Calculated properties

GGA-PBEsol gives the Hg_Au defect in AuNiSb (space group F-43m) (1 in every 8 substituted) (remark: doubtful) an energy of substitution of 0.14 eV.
GGA-PBEsol predicts that Cu₂ZnAlSe₄ (space group I-42m) has a density of states N(E) averaged over approximately EF ± 0.4 eV of 0.476 states/eV per atom.